Formula  System  Theory  Remark  Result
a-HfO2 slab with 6.7 surface OH per nm²  reaction C6H15OSi* + H* → C6H16OSi at a full inhibitor layer of butyl(dimethylamino)dimethylsilane (bound by SiMe2(nBu)(NMe2) + H* → SiC6H15* + C2H7N; 2.5 per nm²), 1.19 nm² surface unit cell  transition-state theory on HSE06-D3(BJ)//r²SCAN+rVV10  r2SCAN+rVV10 missed its lab check on layers' densities and losses; crowded by its periodic images; one patch of a glass that a learned potential made  Arrhenius activation energy of the forward reaction (250 °C) 0.39 eV; log10 of the rate constant of the forward reaction in s⁻¹ (250 °C) 9.5; log10 of the reverse rate constant in s⁻¹ (250 °C) 12.0
amorphous Al2O3 with 7.2 OH per nm²  reaction C6H5FN* + H* → FC6H4NH2 at a full inhibitor layer of FC6H4NH2 (bound by FC6H4NH2 + OH* → C6H5NF* + H2O; 3.6 per nm²), 1.11 nm² cell  transition-state theory on HSE06-D3(BJ)//r²SCAN+rVV10  r2SCAN+rVV10 missed its lab check on layers' densities and losses; one patch of a glass that a learned potential made; the slab has a lower form  Arrhenius activation energy of the forward reaction (250 °C) 0.80 eV; log10 of the rate constant of the forward reaction in s⁻¹ (250 °C) 5.1; log10 of the reverse rate constant in s⁻¹ (250 °C) 6.9; Arrhenius activation energy of desorption of the gaseous product (250 °C) 1.11 eV; log10 of the rate constant of desorption of the gaseous product in s⁻¹ (250 °C) 7.7
a-SiO2 slab with 4.1 surface OH per nm²  reaction C3H9OSi* + H* → C3H10OSi at a full inhibitor layer of (diethylamino)trimethylsilane (bound by SiMe3(NEt2) + H* → SiC3H9* + C4H11N; 2.8 per nm²), 1.45 nm² surface unit cell  transition-state theory on ωB97M-V//r²SCAN+rVV10  r2SCAN+rVV10 missed its lab check on layers' densities and losses; a lower path may exist; an unconfirmed saddle; one patch of a glass that a learned potential made; the slab has a lower form; with estimated vibrations  Arrhenius activation energy of the forward reaction (250 °C) 1.57 eV; log10 of the rate constant of the forward reaction in s⁻¹ (250 °C) -1.6; log10 of the reverse rate constant in s⁻¹ (250 °C) 10.8
pristine Ru(0001)  reaction C3H7ClSi* → C3H7* + ClSi* at a full inhibitor layer of trichloro(propyl)silane (bound by Si(nPr)Cl3 → SiC3H7Cl* + 2 Cl*; 1.3 per nm²), 1.57 nm² surface unit cell  transition-state theory on rev-vdW-DF2//r²SCAN+rVV10  r2SCAN+rVV10 missed its lab check on layers' densities and losses; a higher saddle may lie on the way; an unconfirmed saddle; with estimated vibrations  Arrhenius activation energy of the forward reaction (250 °C) 0.73 eV; log10 of the rate constant of the forward reaction in s⁻¹ (250 °C) 6.4; log10 of the forward rate per site in s⁻¹, ignoring the reverse reaction (250 °C) 6.4
NH2/NH-terminated amorphous Si3N4 (4.3 NH2/nm², 4.3 NH/nm²)  reaction C6H5S* + H* → PhSH at a full inhibitor layer of benzenethiol (bound by PhSH + NH2* → C6H5S* + NH3; 3.4 per nm²), 1.16 nm² surface unit cell  transition-state theory on ωB97M-V//r²SCAN+rVV10  r2SCAN+rVV10 missed its lab check on layers' densities and losses; from a constrained structure, not a true saddle; its edge-sharing tetrahedra may be unusually reactive; one patch of a glass that a learned potential made; the slab has a lower form; with estimated vibrations  Arrhenius activation energy of the forward reaction (250 °C) 3.01 eV; log10 of the rate constant of the forward reaction in s⁻¹ (250 °C) -15.5; log10 of the reverse rate constant in s⁻¹ (250 °C) 11.1
pristine Cu(111)  reaction CH3S* → CH3* + S* at a full inhibitor layer of methanethiol (bound by MeSH → CH3S* + ½ H2; 6.1 per nm²), 1.48 nm² surface unit cell  transition-state theory on optB88-vdW//r²SCAN+rVV10  r2SCAN+rVV10 missed its lab check on layers' densities and losses  Arrhenius activation energy of the forward reaction (250 °C) 1.25 eV; log10 of the rate constant of the forward reaction in s⁻¹ (250 °C) 0.8; log10 of the forward rate per site in s⁻¹, ignoring the reverse reaction (250 °C) 0.8
amorphous WO3 with 4.1 OH per nm² (a model of tungsten's native oxide)  reaction C2H3O2* + H* → AcOH at a full inhibitor layer of acetic acid (bound by AcOH + OH* → C2H3O2* + H2O; 3.4 per nm²), 1.46 nm² cell  transition-state theory on optB88-vdW//r²SCAN+rVV10  r2SCAN+rVV10 missed its lab check on layers' densities and losses; a higher saddle may lie on the way; one patch of a glass that a learned potential made  Arrhenius activation energy of the forward reaction (250 °C) 0.73 eV; log10 of the rate constant of the forward reaction in s⁻¹ (250 °C) 5.5; log10 of the reverse rate constant in s⁻¹ (250 °C) 12.5
hydroxylated monoclinic ZrO2(-111), with 4.5 bridging OH per nm²  reaction C6H11O* + H* → C6H12O at a full inhibitor layer of 3-hexyne (bound by hexyne + H* → C6H11*; 3.0 per nm²), 1.33 nm² cell  transition-state theory on optB88-vdW//r²SCAN+rVV10  r2SCAN+rVV10 missed its lab check on layers' densities and losses  Arrhenius activation energy of the forward reaction (250 °C) 1.04 eV; log10 of the rate constant of the forward reaction in s⁻¹ (250 °C) 3.4; log10 of the reverse rate constant in s⁻¹ (250 °C) 12.3; Arrhenius activation energy of desorption of the gaseous product (250 °C) 1.25 eV; log10 of the rate constant of desorption of the gaseous product in s⁻¹ (250 °C) 6.4
pristine W(110)  reaction C4H10N* → C4H9N + H* at a full inhibitor layer of butylamine (bound by BuNH2 → C4H10N* + ½ H2; 6.1 per nm²), 1.48 nm² surface unit cell  transition-state theory on optB88-vdW//r²SCAN+rVV10  r2SCAN+rVV10 missed its lab check on layers' densities and losses  Arrhenius activation energy of the forward reaction (250 °C) 0.96 eV; log10 of the rate constant of the forward reaction in s⁻¹ (250 °C) 3.9; log10 of the reverse rate constant in s⁻¹ (250 °C) 8.1; Arrhenius activation energy of desorption of the gaseous product (250 °C) 1.16 eV; log10 of the rate constant of desorption of the gaseous product in s⁻¹ (250 °C) 8.8
bare Mo(110)  reaction C2H3O* → CH3* + CO* at a full inhibitor layer of acetic acid (bound by AcOH → C2H3O* + O* + ½ H2; 3.9 per nm²), 1.54 nm² cell  transition-state theory on r²SCAN+rVV10  this method missed its lab check on layers' densities and losses  Arrhenius activation energy of the forward reaction (250 °C) 1.31 eV; log10 of the prefactor of the forward reaction in s⁻¹ (250 °C) 12.8; log10 of the rate constant of the forward reaction in s⁻¹ (250 °C) 0.2; log10 of the forward rate per site in s⁻¹, ignoring the reverse reaction (250 °C) 0.2
native copper oxide modeled as Cu2O(100) with 5.6 bridging OH nm⁻²  reaction C4H9S* → C4H8 + SH* at a full inhibitor layer of butanethiol (bound by BuSH + OH* → C4H9S* + H2O; 5.6 per nm²), 1.43 nm² surface unit cell  transition-state theory on HSE06-D3(BJ)//r²SCAN+rVV10  r2SCAN+rVV10 missed its lab check on layers' densities and losses  Arrhenius activation energy of the forward reaction (250 °C) 2.81 eV; log10 of the rate constant of the forward reaction in s⁻¹ (250 °C) -14.1; log10 of the reverse rate constant in s⁻¹ (250 °C) -7.6; Arrhenius activation energy of desorption of the gaseous product (250 °C) 0.36 eV; log10 of the rate constant of desorption of the gaseous product in s⁻¹ (250 °C) 12.3
pristine Co(0001)  reaction C2H3O2* → CH3* + CO2 at a full inhibitor layer of acetic acid (bound by AcOH → C2H3O2* + ½ H2; 6.8 per nm²), 1.47 nm² surface unit cell  transition-state theory on optB88-vdW//r²SCAN+rVV10  r2SCAN+rVV10 missed its lab check on layers' densities and losses; other bonds change too; with estimated vibrations  Arrhenius activation energy of the forward reaction (250 °C) 2.27 eV; log10 of the rate constant of the forward reaction in s⁻¹ (250 °C) -8.6; log10 of the reverse rate constant in s⁻¹ (250 °C) 6.3
a-TiO2 slab with 4.1 surface OH per nm²  reaction C2H5O* → C2H4 + O* + H* at a full inhibitor layer of ethanol (bound by EtOH + OH* → C2H5O* + H2O; 4.1 per nm²), 1.46 nm² surface unit cell  transition-state theory on ωB97M-V//r²SCAN+rVV10  r2SCAN+rVV10 missed its lab check on layers' densities and losses; one patch of a glass that a learned potential made  Arrhenius activation energy of the forward reaction (250 °C) 1.62 eV; log10 of the rate constant of the forward reaction in s⁻¹ (250 °C) -3.3; log10 of the reverse rate constant in s⁻¹ (250 °C) -3.4; Arrhenius activation energy of desorption of the gaseous product (250 °C) 0.38 eV; log10 of the rate constant of desorption of the gaseous product in s⁻¹ (250 °C) 11.4
a-Ta2O5 slab with 4.7 surface OH per nm²  reaction C5H7O2* + H* → Hacac at a full inhibitor layer of acetylacetone (enol) (bound by Hacac + OH* → C5H7O2* + H2O; 3.1 per nm²), 1.27 nm² surface unit cell  transition-state theory on r²SCAN+rVV10  this method missed its lab check on layers' densities and losses; a higher saddle may lie on the way; one patch of a glass that a learned potential made; other bonds change too; the slab has a lower form  Arrhenius activation energy of the forward reaction (250 °C) 1.11 eV; log10 of the prefactor of the forward reaction in s⁻¹ (250 °C) 13.4; log10 of the rate constant of the forward reaction in s⁻¹ (250 °C) 2.7